First-principles data

| Formula | Space group | Case | Theory | Remark | Result |
|---|---|---|---|---|---|
| Sr2MgPb2O7 | P-421m, no. 113 | - | PBE+D3(BJ) | doubtful | harmonic mean of the directional hole effective masses 1.241 m_e |
| Gd2Au2GaP | P-6m2, no. 187 | at a pressure of 6 GPa | PET-OMat-S (machine-learned potential) | - | V/N 20.1 Å3/atom |
| Au5Pb2O6 | P-31m, no. 162 | - | PBE | - | N(E) within ~0.4 eV of E_F 0.298 states/eV per atom |
| AlSb (aluminum antimonide) | R-3m, no. 166 | at a pressure of 2 GPa | PBEsol | - | lowest ω_opt(Γ) (< 0 if imaginary) 68.44 1/cm |
| Sc3Zn2InO8 | Cm | +0.5% biaxial strain in the (010) plane | PBE | - | computed VBM–CBM gap 2.21 eV |
| Pd3Zn3SnGe | Pm, no. 6 | +3.6% biaxial strain in (001), no Poisson relaxation | PBEsol | - | avg. NN distance r_NN 2.696 Å; smallest first-neighbour distance of germanium 2.699 Å; longest Ge bond length in the first coordination shell 3.043 Å |
| rhombohedral nickel subsulfide | - | biaxial ε_∥ = +1.5%, (0001) plane | PBE | - | N(E) within ~0.2 eV of E_F 0.433 states/eV per atom; strain energy 4.964 meV atom⁻¹; half-trace of the in-plane stress tensor (compression negative) 3.778 GPa |
| WMoS2Se2 | P-6m2, no. 187 | - | rev-vdW-DF2 | - | V/N 19.2 Å3/atom |
| AlB7N8 | P-6m2, no. 187 | at a pressure of 3 GPa | r2SCAN+D3(BJ) | - | relative volume change -6.782 % |
| MoW3S8 | R3m, no. 160 | biaxial ε_∥ = -0.75%, (0001) plane | SevenNet-l3i5+D3(BJ) (machine-learned potential) | - | strain energy 1.743 meV atom⁻¹; half-trace of the in-plane stress tensor (compression negative) -2.187 GPa |
| SnHgSe2 | P4/mmm, no. 123 | at a pressure of 1.5 GPa | LDA | - | V/N 23.2 Å3/atom |
| MgZnO2 | Pmc21 | - | rigid-ion Morse (force field) | - | ΔE vs. Pmn21 order -0.202 meV atom⁻¹ |
| InAlBi2 | R3m, no. 160 | constrained to the InAlSb2 lattice | PET-MAD-S 1.6 (machine-learned potential) | - | bulk modulus B 59 GPa |
| Ba2SrSn3O9 | P2/m | on the lattice of Ba2SrTi3O9 | PBEsol | - | CBM effective mass 0.25 m_e |
| Ge3S2Se | P2/m, no. 10 | - | PET-OMat-S (machine-learned potential) | - | lowest ω_opt(Γ) (< 0 if imaginary) -134.4 1/cm |
| Ba2FeNbO6 (barium iron niobate) | Amm2, no. 38 | in the ferromagnetic phase | PBE | - | V/N 13.7 Å3/atom |